Relaxed structures from a DFT study of interstitial Pt in Al4Sb3As (P-43m)

They can include metastable forms and reference structures, such as a clean host or a free molecule. Learned potentials proposed many of the starting structures, and made any amorphous part.

A periodic cell (Al24As6PtSb18, charge +1, atomic moments summing to 0.6 μB), relaxed in r2SCAN+rVV10:
49
Lattice="-6.0351 -6.0351 6.0351 -6.0351 6.0351 6.0351 -6.0351 0 -12.0703" pbc="T T T"
As -6.057 0.008 -12.045
Al -7.479 -1.454 -10.597
Al -10.644 4.595 -7.454
Al -7.573 1.404 -7.412
Sb -9.087 -3.029 -5.973
As -6.069 -0.021 -6.019
Sb -9.098 3.024 -5.982
Al -10.677 1.425 -4.575
Al -4.595 1.432 -4.636
Al -10.734 -4.546 -4.525
Al -7.411 -1.517 -4.526
Sb -2.986 0.027 -3.06
Sb -12.258 -3.03 -2.985
Pt -9.068 -3.003 -3.011
Sb -15.114 0.027 -2.975
Sb -9.05 -0.036 -3.017
Sb -12.076 3.017 -2.973
Al -10.695 -1.506 -1.498
Al -7.423 1.424 -1.456
Al -4.499 -1.412 -1.437
Al -13.507 1.434 -1.397
Al -10.632 4.611 -1.42
Sb -9.018 -3.027 -0.061
Sb -9.004 3.023 -0.052
As -12.038 -0.015 -0.005
As -5.984 0.002 -0.013
Al -13.505 -1.427 1.428
Al -7.426 -1.436 1.41
Al -10.524 1.407 1.383
Al -7.456 4.594 1.42
Al -4.583 1.454 1.467
Sb -12.058 -3.02 2.977
Sb -6.033 -3.026 3.019
Sb -15.088 0.047 3.018
Sb -9.015 -0.035 2.995
Sb -3.049 -0.034 3.042
Sb -11.877 3.005 2.991
Sb -6.034 3.033 3.019
Al -13.407 1.492 4.525
Al -7.481 -4.581 4.592
Al -10.621 -1.451 4.566
Al -4.638 -1.434 4.628
Al -7.482 1.454 4.573
Sb -9.074 -3.023 6.022
As -12.049 0.01 6.011
As -6.082 0.003 6.052
Sb -9.027 3.011 6.051
Al -7.564 -1.414 7.476
Al -10.62 1.453 7.48

A periodic cell (Al24As6PtSb18, charge +1, atomic moments summing to 0.6 μB), relaxed in r2SCAN+rVV10 with forces of up to 0.11 eV/Å left:
49
Lattice="-6.0351 -6.0351 6.0351 -6.0351 6.0351 6.0351 -6.0351 0 -12.0703" pbc="T T T"
Sb -9.112 0.027 -8.97
Al -7.453 1.484 -7.493
As -6.005 0.013 -6.079
Sb -9.034 -3.046 -6.025
As -12.071 0.015 -5.964
Sb -9.022 3.081 -6.021
Al -10.719 -4.655 -4.655
Al -7.405 -1.458 -4.607
Al -4.566 1.447 -4.62
Al -10.608 1.484 -4.563
Al -13.493 -1.444 -4.506
Sb -8.971 0.026 -3.07
Sb -12.002 -3.024 -3.012
Sb -3.039 0.005 -3.02
Sb -12.072 3.049 -3.03
Sb -15.091 0.018 -2.928
Al -10.484 -1.468 -1.501
Al -7.431 1.47 -1.459
Al -10.597 4.599 -1.492
Al -4.578 -1.428 -1.412
Al -13.361 1.443 -1.398
Sb -8.989 -3.038 -0.011
Pt -14.979 0.018 0.01
As -11.841 0.008 -0.021
As -6.022 0.028 0.021
As -0.234 0.011 0.044
Sb -8.989 3.071 -0.038
Al -13.333 -1.416 1.412
Al -7.461 -1.432 1.449
Al -1.574 -1.46 1.522
Al -10.494 1.5 1.457
Al -4.619 1.48 1.504
Al -7.462 4.616 1.467
Sb -11.991 -3.007 3.021
Sb -15.026 0.007 2.953
Sb -8.997 0.015 3.046
Sb -11.995 3.036 3
Sb -6.086 -3.008 3.072
Sb -6.046 3.059 3.082
Al -7.603 -4.53 4.612
Al -4.638 -1.458 4.636
Al -10.597 -1.404 4.613
Al -13.44 1.479 4.553
Al -7.465 1.463 4.647
Al -4.703 4.676 4.703
Sb -9.091 -2.957 6.121
As -12.059 0.015 6.052
Sb -9.096 2.99 6.08
Al -10.674 1.474 7.553

A periodic cell (Al48As12PtSb36, charge +2), relaxed in r2SCAN+rVV10:
97
Lattice="6.0351 12.0703 6.0351 6.0351 6.0351 -12.0703 -6.0351 12.0703 -6.0351" pbc="T T T"
Al 1.268 19.592 -16.618
Sb 0.018 15.129 -15.088
Sb 3.002 18.233 -15.077
Al 4.524 13.553 -13.521
Al 1.401 16.723 -13.48
Sb 3.032 21.118 -12.189
As 5.96 12.088 -12.072
Sb 2.977 15.131 -12.059
As -0.082 18.108 -12.059
Al 4.449 10.67 -10.679
Al 1.44 19.506 -10.684
Al 4.621 22.733 -10.682
Al 1.379 13.557 -10.619
Al -1.514 16.642 -10.606
Al 4.615 16.637 -10.626
Sb 0.006 9.064 -9.059
Sb 5.781 9.055 -9.062
Sb 2.972 12.128 -9.058
Sb 6.092 15.057 -9.075
Sb 3.041 18.109 -9.087
Sb 0.064 21.11 -9.083
Sb 5.996 21.116 -9.098
Sb 3.034 24.136 -9.086
Sb -3.036 12.076 -9.014
Sb -0.062 15.107 -9.009
Sb 9.038 24.135 -9.044
Al 4.452 7.437 -7.452
Al 1.456 10.619 -7.497
Al 7.332 10.566 -7.548
Al 4.61 13.52 -7.515
Al 1.466 16.659 -7.507
Al 7.499 16.654 -7.495
Al 4.582 19.558 -7.486
Al 10.601 19.56 -7.491
Al 1.48 22.691 -7.487
Al 7.422 22.707 -7.511
Al 4.591 25.605 -7.5
Al -1.444 13.488 -7.42
Sb 9.049 15.05 -6.062
Sb 3.067 15.108 -6.073
As 6.038 18.098 -6.06
Sb 8.986 21.118 -6.088
As -0.009 6.043 -6.017
Sb -3.012 9.1 -6.013
Sb 2.97 9.053 -5.99
As 0.053 12.086 -6.027
As 6.027 12.06 -6.045
As 0.036 18.104 -6.043
As 12.028 18.092 -6.042
Sb 3.03 21.131 -6.024
As 6.006 24.155 -6.037
Sb -3.037 15.091 -5.911
Al 4.61 10.587 -4.59
Al -1.428 10.699 -4.606
Al 1.579 13.479 -4.625
Al 7.48 13.509 -4.595
Al 10.593 16.636 -4.594
Al 4.61 16.667 -4.59
Al 1.47 19.557 -4.578
Al 7.459 19.551 -4.602
Al 4.58 22.712 -4.566
Al 1.391 7.495 -4.546
Al -1.278 16.608 -4.54
Sb 0.036 3.012 -2.974
Sb 2.991 6.044 -2.984
Sb -0.056 9.101 -2.993
Sb 3.071 12.028 -2.999
Pt -2.999 15.101 -3.014
Sb 0.251 15.088 -3.008
Sb 6.025 15.07 -3.027
Sb -3.005 17.999 -3.025
Sb 3.072 18.147 -3.016
Sb 8.993 18.064 -3.041
Sb -0.019 21.09 -3.02
Al 4.627 7.474 -1.472
Al -1.273 13.554 -1.488
Al 1.411 4.631 -1.387
Al 1.472 10.599 -1.444
Al 4.614 13.503 -1.434
Al 7.442 16.645 -1.442
Al 1.587 16.702 -1.393
Al -1.412 19.502 -1.42
Al 4.609 19.595 -1.422
Al 1.419 22.68 -1.441
Sb 3.053 9.018 -0.002
As 0.035 12.054 0.008
As 6.059 12.051 0.005
Sb 3.082 15.074 0.049
Sb 9.029 15.076 -0.019
As 0.073 18.117 0.001
Al 1.444 7.429 1.393
Al 4.598 10.613 1.445
Al 1.467 13.523 1.455
Al 7.487 13.514 1.457
Al 4.621 16.669 1.495
Al 1.478 19.589 1.474
Sb 3.027 12.06 3.006

A periodic cell (Al48As12PtSb36), relaxed in r2SCAN+rVV10:
97
Lattice="6.0351 12.0703 6.0351 6.0351 6.0351 -12.0703 -6.0351 12.0703 -6.0351" pbc="T T T"
As 0 18.102 -18.099
Sb 3.021 18.021 -14.901
Al 4.58 13.535 -13.524
Al 1.338 16.581 -13.486
Al 4.613 19.55 -13.465
Sb 3.027 9.053 -12.066
As 0.014 12.072 -12.068
As 6.015 12.083 -12.071
Sb -3.011 15.085 -12.066
Sb 3.01 15.093 -12.07
As -0.023 18.097 -12.051
Sb 3.025 21.126 -12.05
Al 4.617 10.599 -10.616
Al 1.468 13.507 -10.614
Al -1.455 16.646 -10.598
Al 4.592 16.657 -10.625
Al 1.454 19.54 -10.623
Al 4.59 22.693 -10.608
Sb 6.101 9.03 -9.07
Sb 3.035 12.046 -9.056
Sb 0.037 15.099 -9.051
Sb 6.028 15.074 -9.061
Sb 3.03 18.105 -9.054
Sb 6 27.119 -9.089
Sb 3.025 6.038 -9.049
Sb 6.049 21.126 -9.046
Sb 3.01 24.132 -9.046
Al 4.614 7.485 -7.5
Al 1.45 10.556 -7.546
Al 7.506 10.62 -7.482
Al -1.443 13.541 -7.531
Al 4.592 13.502 -7.482
Al 7.478 16.644 -7.492
Al 1.467 16.669 -7.468
Al 10.616 19.535 -7.471
Al 4.598 19.552 -7.486
Al 1.438 22.677 -7.491
Al 7.495 22.693 -7.477
Al 4.579 25.573 -7.476
Sb 3.03 9.046 -6.056
Sb -3.015 15.269 -6.109
As 0.013 6.03 -6.034
As 0.13 12.051 -6.047
As 6.045 12.06 -6.036
Sb 3.045 15.094 -6.036
Sb 9.048 15.087 -6.038
As 0.033 18.135 -6.029
As 6.047 18.1 -6.043
Sb 3.025 21.124 -6.049
Pt -2.197 12.838 -5.254
Al 1.466 7.484 -4.596
Al -1.442 10.564 -4.562
Al 4.589 10.617 -4.596
Al -4.531 13.49 -4.613
Al 1.494 13.525 -4.577
Al 7.488 13.512 -4.587
Al -1.42 16.708 -4.585
Al 4.606 16.659 -4.589
Al 10.611 16.664 -4.599
Al 7.495 19.542 -4.598
Al 1.47 19.573 -4.575
Al 4.587 22.697 -4.607
Sb -3.009 6.03 -3.018
Sb 3.01 6.032 -3.007
Sb 0.037 9.048 -3.002
Sb 6.029 9.038 -3.03
Sb 3.042 12.067 -3.008
Sb -0.025 15.061 -3.041
Sb 6.047 15.086 -3.017
Sb -3.007 18.123 -3.009
Sb 3.015 18.085 -3.022
Sb 0.029 21.139 -2.996
Sb 6.005 21.087 -3.048
Sb 3.024 24.144 -3.041
Al 1.339 4.614 -1.519
Al 1.425 16.636 -1.47
Al 4.59 7.48 -1.443
Al 1.469 10.63 -1.433
Al 4.6 13.518 -1.444
Al 7.495 16.655 -1.447
Al 4.579 19.524 -1.446
Al -1.437 19.567 -1.444
Al 1.487 22.712 -1.421
Sb 3.032 9.05 0.009
As 0.033 12.069 0.031
As 6.035 12.057 -0.005
Sb 3.01 15.086 -0.017
As -0.008 18.087 -0.009
Sb 3.021 21.087 0.009
Al 1.454 7.48 1.443
Al 7.487 13.502 1.427
Al 4.578 16.656 1.427
Al 1.447 19.519 1.435
Al 4.603 10.614 1.46
Al 1.472 13.52 1.466
Sb 3.025 12.057 3.024
Sb 5.997 15.05 2.981

A periodic cell (Al48As12PtSb36, charge -2), relaxed in r2SCAN+rVV10:
97
Lattice="6.0351 12.0703 6.0351 6.0351 6.0351 -12.0703 -6.0351 12.0703 -6.0351" pbc="T T T"
Sb 3.045 24.188 -15.054
Sb 3.007 18.081 -14.906
Al 1.388 16.629 -13.475
Al 4.603 19.555 -13.473
Sb 3.012 9.062 -12.063
As 0.02 12.081 -12.088
As 6.007 12.096 -12.075
Sb 3.002 15.075 -12.068
As -0.041 18.097 -12.051
Sb 3.009 21.131 -12.06
As 5.991 24.111 -12.095
Al 4.608 10.615 -10.619
Al 1.447 13.521 -10.602
Al 4.588 16.649 -10.639
Al -1.463 16.656 -10.591
Al 1.436 19.545 -10.634
Al 4.569 22.692 -10.619
Al 7.443 25.505 -10.629
Sb 6.086 9.052 -9.065
Sb 3.019 12.048 -9.064
Sb 6.037 15.082 -9.062
Sb 3.023 18.102 -9.074
Sb 6.05 21.129 -9.058
Sb 6.024 27.146 -9.08
Sb 3.008 6.05 -9.041
Sb 0.006 15.102 -9.028
Sb 3.011 24.145 -9.042
Al -1.53 13.497 -7.564
Al 4.606 7.501 -7.495
Al 1.446 10.612 -7.495
Al 7.496 10.642 -7.486
Al 4.578 13.51 -7.497
Al 1.455 16.682 -7.471
Al 7.489 16.655 -7.485
Al 4.594 19.544 -7.505
Al 10.574 19.543 -7.49
Al 1.446 22.685 -7.478
Al 7.497 22.697 -7.477
Al 4.587 25.598 -7.483
Al -4.045 11.142 -6.954
Sb 3.017 9.047 -6.052
Sb -3.015 15.274 -6.056
Sb 3.017 21.088 -6.058
Sb 3.019 3.029 -6.038
As 0.013 6.016 -6.03
As 0.106 12.072 -6.039
As 6.024 12.067 -6.035
Sb 3.034 15.097 -6.047
Sb 9.043 15.063 -6.049
As 6.047 18.111 -6.041
As 11.931 18.13 -6
As 0.041 18.157 -6.019
Pt -2.55 12.536 -5.58
Al 4.599 22.672 -4.663
Al 1.44 7.504 -4.59
Al -1.541 10.549 -4.613
Al 4.575 10.617 -4.592
Al -4.588 13.468 -4.638
Al 1.477 13.515 -4.601
Al 7.476 13.512 -4.593
Al 10.565 16.648 -4.587
Al -1.431 16.733 -4.587
Al 4.597 16.656 -4.606
Al 7.48 19.566 -4.581
Al 1.4 19.64 -4.518
Sb 3.018 24.142 -3.198
Sb 3 18.083 -3.063
Sb 2.995 6.053 -3.023
Sb 6.027 9.046 -3.02
Sb 0.01 9.084 -3.011
Sb 3.024 12.073 -3.013
Sb -0.024 15.072 -3.046
Sb 6.038 15.091 -3.015
Sb 6.004 21.119 -3.022
Sb 0.224 21.306 -2.835
Al 1.395 4.629 -1.472
Al -1.453 7.507 -1.463
Al 1.429 16.645 -1.473
Al 4.586 19.477 -1.477
Al -1.365 19.646 -1.51
Al 4.58 7.476 -1.437
Al 1.473 10.62 -1.427
Al 4.582 13.51 -1.449
Al 7.494 16.663 -1.444
Sb 3.046 9.059 0.029
As 5.998 12.042 -0.014
As 0.028 12.07 0.021
Sb 3.014 15.095 -0.012
Sb 3.016 20.935 0.01
Al 1.462 7.472 1.442
Al 7.449 13.51 1.379
Al 4.59 16.648 1.448
Al 4.674 10.54 1.53
Al 1.472 13.51 1.453
Sb 3.025 12.04 2.995
Sb 6.028 15.06 3.012
Sb 3.023 18.092 3.023

A periodic cell (Al48As12PtSb36, charge -1, atomic moments summing to 0.4 μB), relaxed in r2SCAN+rVV10:
97
Lattice="6.0351 12.0703 6.0351 6.0351 6.0351 -12.0703 -6.0351 12.0703 -6.0351" pbc="T T T"
Sb 3.004 18.07 -14.961
Al 1.385 16.617 -13.495
Al 4.601 19.555 -13.499
Sb 3.01 9.069 -12.059
As 0.015 12.088 -12.078
As 6.023 12.086 -12.07
Sb 3.009 15.085 -12.071
As -0.022 18.102 -12.06
Sb 3.016 21.124 -12.064
As 6.007 24.121 -12.087
Al 4.609 10.617 -10.617
Al 1.456 13.525 -10.606
Al -1.452 16.662 -10.601
Al 4.588 16.655 -10.632
Al 1.444 19.548 -10.628
Al 4.576 22.692 -10.62
Al 7.455 25.525 -10.623
Sb 6.087 9.065 -9.053
Sb 3.023 12.055 -9.059
Sb 6.034 15.083 -9.062
Sb 3.03 18.112 -9.062
Sb 6.05 21.136 -9.052
Sb 6.012 27.143 -9.083
Sb 3.01 6.054 -9.037
Sb 0.039 15.132 -9.037
Sb 3.01 24.142 -9.048
Al -1.467 13.539 -7.561
Al 4.61 7.502 -7.492
Al 1.447 10.597 -7.509
Al 7.512 10.652 -7.48
Al 4.583 13.513 -7.491
Al 1.468 16.701 -7.452
Al 7.48 16.656 -7.486
Al 4.597 19.556 -7.494
Al 10.564 19.557 -7.496
Al 1.445 22.687 -7.481
Al 7.493 22.706 -7.474
Al 4.582 25.592 -7.483
Sb 9.036 15.067 -6.05
Sb -3.023 15.223 -6.064
Sb 3.025 3.029 -6.034
As 0.014 6.023 -6.025
Sb 3.02 9.05 -6.047
As 0.077 12.059 -6.048
As 6.03 12.069 -6.035
Sb 3.029 15.091 -6.038
As 6.041 18.109 -6.039
As 11.928 18.14 -5.998
As 0.032 18.16 -6
Sb 3.017 21.104 -6.048
Pt -2.588 12.489 -5.616
Al 1.455 7.492 -4.586
Al -1.466 10.543 -4.569
Al 4.583 10.618 -4.592
Al -4.616 13.482 -4.629
Al 1.462 13.514 -4.595
Al 7.475 13.515 -4.589
Al 10.557 16.646 -4.583
Al -1.431 16.705 -4.586
Al 4.595 16.656 -4.596
Al 7.482 19.558 -4.587
Al 4.6 22.681 -4.642
Al 1.421 19.642 -4.507
Sb 3.048 24.18 -3.151
Sb -3.008 6.03 -3.01
Sb 3.011 6.044 -3.011
Sb 6.03 9.046 -3.021
Sb 0.047 9.063 -2.98
Sb 3.025 12.073 -3.018
Sb -0.014 15.077 -3.041
Sb 6.041 15.095 -3.011
Sb 3.006 18.089 -3.043
Sb -2.976 18.155 -2.996
Sb 6.009 21.112 -3.029
Sb 0.21 21.312 -2.829
Al 1.39 4.612 -1.485
Al -1.446 7.499 -1.45
Al 4.584 13.517 -1.45
Al 1.434 16.649 -1.463
Al 4.593 19.495 -1.467
Al -1.367 19.642 -1.486
Al 4.587 7.484 -1.432
Al 1.492 10.63 -1.408
Al 7.494 16.665 -1.44
Al 1.825 23.077 -1.059
Sb 3.064 9.065 0.048
As 0.016 12.073 0.013
As 6.012 12.054 -0.013
Sb 3.012 15.093 -0.009
Sb 3.05 20.984 0.041
Al 1.465 7.479 1.446
Al 7.457 13.519 1.392
Al 4.584 16.655 1.443
Al 4.674 10.579 1.534
Al 1.457 13.518 1.451
Sb 3.01 12.051 2.999
Sb 6.016 15.063 3.002

A periodic cell (Al48As12PtSb36, charge +1, atomic moments summing to 0.5 μB), relaxed in r2SCAN+rVV10:
97
Lattice="6.0351 12.0703 6.0351 6.0351 6.0351 -12.0703 -6.0351 12.0703 -6.0351" pbc="T T T"
Sb 2.996 18.056 -14.896
Al 4.565 13.529 -13.528
Al 1.337 16.539 -13.488
Al 4.618 19.558 -13.452
Sb 3.011 9.051 -12.062
As -0.002 12.071 -12.064
As 6.008 12.085 -12.073
As -0.015 18.092 -12.072
As 6.02 24.114 -12.08
Sb 3.002 15.078 -12.047
As 6.06 18.1 -12.036
Sb 3.019 21.122 -12.042
Al 4.594 10.608 -10.627
Al 1.433 13.5 -10.596
Al -1.474 16.657 -10.617
Al 4.587 16.655 -10.617
Al 1.445 19.532 -10.624
Al 7.498 19.553 -10.597
Al 4.585 22.693 -10.602
Al 7.468 25.541 -10.634
Sb 6.093 9.049 -9.083
Sb 6.02 15.064 -9.063
Sb 3.02 18.1 -9.053
Sb 9.05 24.129 -9.053
Sb 5.986 27.109 -9.096
Sb 3.014 12.047 -9.041
Sb 9.055 12.09 -9.043
Sb 0.001 15.122 -9.031
Sb 9.049 18.083 -9.045
Sb 6.039 21.123 -9.043
Sb 2.999 24.127 -9.046
Al -1.433 13.47 -7.553
Al 4.613 7.472 -7.516
Al 1.448 10.517 -7.549
Al 7.508 10.617 -7.478
Al 4.589 13.496 -7.477
Al 7.466 16.637 -7.494
Al 1.464 16.67 -7.455
Al 4.591 19.547 -7.485
Al 10.594 19.532 -7.47
Al 1.429 22.669 -7.494
Al 7.481 22.692 -7.473
Al 4.565 25.567 -7.477
As 0.125 12.069 -6.062
Sb -3.023 15.282 -6.066
Sb 3.017 21.118 -6.052
Sb 3.03 9.027 -6.047
As 6.04 12.053 -6.037
Sb 3.042 15.092 -6.036
Sb 9.034 15.077 -6.043
As 0.032 18.143 -6.03
As 6.035 18.093 -6.046
As 12.045 18.083 -6.038
Pt -2.189 12.901 -5.237
Al 1.435 7.482 -4.591
Al -1.471 10.575 -4.593
Al 4.586 10.613 -4.598
Al -4.576 13.428 -4.596
Al 1.499 13.528 -4.571
Al 7.479 13.508 -4.586
Al -1.396 16.726 -4.564
Al 4.603 16.657 -4.585
Al 10.588 16.651 -4.599
Al 7.478 19.533 -4.601
Al 1.467 19.576 -4.569
Al 4.575 22.688 -4.612
Sb 2.995 24.128 -3.052
Sb 2.999 6.036 -3.003
Sb 6.021 9.03 -3.034
Sb 0.003 9.073 -3.008
Sb 3.038 12.061 -3.008
Sb -0.02 15.059 -3.033
Sb 6.04 15.082 -3.016
Sb 3.006 18.079 -3.023
Sb 9.047 18.103 -3.016
Sb 0.009 21.132 -3.004
Sb 5.984 21.076 -3.049
Al 1.32 4.607 -1.529
Al 1.427 16.634 -1.462
Al 4.582 7.483 -1.439
Al 1.458 10.632 -1.435
Al 4.593 13.516 -1.444
Al 7.48 16.653 -1.445
Al 4.566 19.514 -1.445
Al -1.44 19.563 -1.44
Al 1.462 22.694 -1.43
Sb 3.018 9.051 0.005
As 6.026 12.05 -0.012
Sb 3.001 15.077 -0.013
Sb 9.049 15.084 -0.001
As 6.031 18.096 0.006
Sb 3.001 21.084 0.005
Al 1.449 7.479 1.439
Al 7.468 13.502 1.416
Al 4.564 16.649 1.43
Al 4.591 10.615 1.455
Sb 5.984 15.039 2.984

A periodic cell (Al48As12PtSb36), relaxed in r2SCAN+rVV10:
97
Lattice="6.0351 12.0703 6.0351 6.0351 6.0351 -12.0703 -6.0351 12.0703 -6.0351" pbc="T T T"
Al 1.442 19.553 -16.654
Sb 3.006 18.102 -15.073
Al 1.434 16.647 -13.521
Al 4.575 19.548 -13.508
Sb 3.04 9.063 -12.063
As 0.03 12.103 -12.055
Sb -3.007 15.091 -12.055
Sb 3.027 15.092 -12.077
As -0.004 18.096 -12.074
Sb 3.022 21.128 -12.059
As 6.015 24.13 -12.048
Al 4.602 10.632 -10.621
Al 1.465 13.549 -10.607
Al -1.432 16.655 -10.605
Al 4.583 16.672 -10.639
Al 1.448 19.543 -10.643
Al 4.577 22.692 -10.591
Al 7.485 25.581 -10.618
Sb 3.012 12.054 -9.055
Sb 5.995 15.059 -9.073
Sb 3.02 18.113 -9.074
Sb 6.022 27.144 -9.057
Sb 3.033 6.035 -9.038
Sb 6.04 9.055 -9.042
Sb -3.005 12.093 -9.033
Sb 9.057 12.08 -9.043
Sb 0.031 15.109 -9.021
Sb 9.055 18.081 -9.043
Sb 6.069 21.136 -9.042
Sb 3.007 24.143 -9.035
Al 4.591 7.487 -7.475
Al 1.426 10.611 -7.497
Al 7.489 10.628 -7.478
Al -1.437 13.54 -7.472
Al 4.574 13.493 -7.477
Al 7.471 16.597 -7.536
Al 10.617 19.542 -7.476
Al 4.592 19.587 -7.529
Al 1.336 22.726 -7.548
Al 7.495 22.71 -7.46
Al 4.586 25.59 -7.469
Al 1.485 16.692 -7.443
Sb 3.018 21.305 -6.098
As 0.026 6.039 -5.999
Sb -3.013 9.057 -6.011
Sb 3.011 9.057 -6.041
As -6.029 12.061 -6.033
As -0.012 12.053 -6.036
As 6.042 12.066 -6.027
Sb -3.029 15.086 -6.03
Sb 3.021 15.054 -6.019
Sb 9.063 15.086 -6.047
As -0.017 18.107 -6.022
As 6.155 18.092 -6.036
Pt 3.789 18.841 -5.285
Al 1.464 7.492 -4.568
Al -1.453 10.629 -4.57
Al 4.576 10.628 -4.594
Al 1.443 13.49 -4.6
Al 7.499 13.522 -4.596
Al -1.47 16.668 -4.594
Al 10.621 16.661 -4.59
Al 1.484 19.537 -4.613
Al 7.521 19.569 -4.574
Al 4.614 22.746 -4.577
Al 4.592 16.601 -4.547
Sb -0.036 15.052 -3.051
Sb -3.01 6.035 -3.009
Sb 3.018 6.024 -3.009
Sb 6.003 9.016 -3.043
Sb 0.008 9.058 -3.006
Sb 3.019 12.07 -3.009
Sb 6.073 15.081 -2.994
Sb 0.059 21.104 -3.026
Sb 6.015 21.103 -3.032
Sb 3.018 18.038 -2.83
Al 1.438 4.579 -1.454
Al -1.421 19.56 -1.458
Al -1.44 7.486 -1.447
Al 4.572 7.471 -1.436
Al 1.453 10.627 -1.437
Al 4.577 13.539 -1.447
Al 1.338 16.587 -1.423
Al 7.498 16.674 -1.427
Al 4.614 19.562 -1.394
Al 1.468 22.696 -1.444
As 0.011 6.035 -0.002
Sb 3.027 9.056 0.012
As 0.011 12.079 0.005
As 6.01 12.088 0.007
Sb 3.009 15.1 0.002
Al 1.452 7.483 1.444
Al 7.488 13.519 1.446
Al 4.611 10.609 1.462
Al 1.463 13.516 1.46
Al 4.589 16.664 1.453
Sb 6.024 15.07 3.015

A periodic cell (Al24As6PtSb18), relaxed in r2SCAN+rVV10 with forces of up to 0.10 eV/Å left:
49
Lattice="-6.0351 -6.0351 6.0351 -6.0351 6.0351 6.0351 -6.0351 0 -12.0703" pbc="T T T"
Al -7.474 1.434 -7.516
Al -10.69 4.626 -7.385
As -6.011 0.001 -6.081
Sb -9.05 -2.974 -6.041
As -12.096 0.001 -5.996
Sb -9.045 2.975 -6.036
Al -10.676 -4.636 -4.689
Al -7.447 -1.425 -4.612
Al -10.627 1.436 -4.568
Al -4.59 1.447 -4.622
Al -13.512 -1.466 -4.544
Sb -12.028 -3.048 -3.031
Sb -15.095 -0.002 -2.977
Sb -9.007 0.009 -3.032
Sb -3.051 -0.006 -3.042
Sb -12.099 3.001 -3.023
Al -10.536 -1.485 -1.489
Al -7.46 1.464 -1.454
Al -10.619 4.573 -1.493
Al -4.599 -1.445 -1.446
Al -13.453 1.424 -1.378
Sb -9.011 -3.041 -0.009
Pt -15.043 -0.023 0.006
As -11.888 -0.006 -0.02
As -6.033 0.013 0
As -0.197 0 0.012
Sb -9.018 3.053 -0.026
Al -13.428 -1.442 1.373
Al -7.468 -1.445 1.44
Al -7.469 4.604 1.449
Al -1.54 -1.483 1.478
Al -10.536 1.475 1.451
Al -4.611 1.472 1.453
Sb -12.047 -3.009 3
Sb -6.061 -3.014 3.046
Sb -15.067 -0.009 2.967
Sb -9.015 0.002 3.03
Sb -3.067 0.009 3.024
Sb -12.049 3.021 2.984
Sb -6.037 3.043 3.049
Al -13.489 1.454 4.549
Al -7.581 -4.555 4.574
Al -10.626 -1.42 4.584
Al -4.623 -1.425 4.606
Al -7.474 1.453 4.614
As -12.071 0.012 6.033
Sb -9.098 2.99 6.037
Sb -9.088 -2.976 6.059
Al -10.653 1.452 7.517

A periodic cell (Al24As6PtSb18, charge -1, atomic moments summing to 0.4 μB), relaxed in r2SCAN+rVV10 with forces of up to 0.22 eV/Å left:
49
Lattice="-6.0351 -6.0351 6.0351 -6.0351 6.0351 6.0351 -6.0351 0 -12.0703" pbc="T T T"
Al -10.593 -1.45 -7.48
Al -7.474 1.455 -7.479
Al -10.592 4.571 -7.428
Sb -9.045 -3.025 -6.03
As -12.018 -0.01 -6.013
As -6.039 0.004 -6.044
Sb -9.021 3.013 -5.989
Al -13.465 -1.469 -4.596
Al -7.48 -1.441 -4.608
Al -10.592 1.439 -4.552
Al -4.59 1.412 -4.562
Al -13.469 4.591 -4.56
Al -10.539 -4.62 -4.528
Sb -12.046 -3.04 -3.029
Sb -9.027 -0.009 -2.989
Sb -3.016 -0.037 -2.978
Sb -12.028 3.028 -2.984
Sb -14.997 -0.064 -2.949
Al -10.654 -1.441 -1.453
Al -7.492 1.538 -1.459
Al -4.628 -1.462 -1.373
Al -13.473 1.46 -1.414
Al -10.582 4.627 -1.442
Al -7.31 -4.45 -1.265
Sb -9.149 -3.009 0.016
As -18.042 -0.001 0.05
As -12.055 0.008 0.017
As -6.033 0.163 -0.017
Sb -9.069 3.032 0.024
Pt -5.742 -3.039 0.227
Al -7.397 -1.499 1.337
Al -13.506 -1.411 1.479
Al -10.578 1.42 1.468
Al -4.564 1.509 1.457
Al -7.47 4.541 1.49
Sb -12.049 -3.007 2.993
Sb -8.977 -0.054 2.99
Sb -3.008 0.005 3.01
Sb -12.034 3.037 2.951
Sb -6.014 -3.063 3.09
Sb -14.963 0.069 3.131
Sb -6.003 3.015 3.071
Al -7.461 -4.641 4.618
Al -10.569 -1.488 4.568
Al -7.437 1.392 4.581
Sb -8.997 -3.025 6.032
As -12 -0.133 6.088
Sb -8.932 2.978 6.054
Al -10.524 1.341 7.559

A periodic cell (Al24As6PtSb18, charge -1, atomic moments summing to 0.3 μB), relaxed in r2SCAN+rVV10 with forces of up to 0.17 eV/Å left:
49
Lattice="-6.0351 -6.0351 6.0351 -6.0351 6.0351 6.0351 -6.0351 0 -12.0703" pbc="T T T"
Al -7.456 -1.433 -10.607
Sb -9.033 0.017 -9.055
Al -10.62 -1.407 -7.482
Al -7.464 1.457 -7.476
Sb -9.055 -3.002 -6.067
As -6.021 0.014 -6.032
Sb -9.029 3.021 -6.013
Al -10.604 -4.561 -4.586
Al -13.49 -1.414 -4.594
Al -7.515 -1.418 -4.615
Al -10.638 1.45 -4.609
Al -4.603 1.521 -4.616
Sb -12.064 -2.998 -3.019
Sb -6.169 -3.013 -3.004
Sb -15.068 0.015 -3.019
Sb -9.058 0.029 -3.036
Sb -2.987 0.149 -3.045
Sb -12.067 3.018 -3.017
Al -4.543 -1.462 -1.472
Al -10.621 -1.417 -1.463
Al -7.426 1.408 -1.454
Al -10.634 4.627 -1.482
Al -16.605 -1.437 -1.432
Al -13.5 1.441 -1.439
Sb -9.015 3.041 -0.132
Sb -9.043 -2.994 -0.035
As -18.057 -0.006 0.021
As -12.043 0.021 0.007
As -5.991 -0.005 -0.001
Al -7.46 -1.46 1.429
Al -13.503 -1.42 1.443
Al -4.562 1.461 1.437
Al -10.603 1.5 1.465
Al -7.458 4.556 1.472
Pt -9.577 3.559 2.488
Sb -12.077 -2.993 3.025
Sb -6.012 -3.003 3.02
Sb -15.074 0.027 3.011
Sb -9.053 -0.031 2.99
Sb -5.968 3.031 3.023
Al -7.529 1.511 4.518
Al -7.41 -4.569 4.63
Al -10.595 -1.459 4.596
Al -13.5 1.401 4.648
Sb -9.014 -3.01 6.043
As -6.058 0.036 5.998
As -12.038 -0.017 6.067
Sb -9.033 3.039 6.061
Al -10.607 1.467 7.482
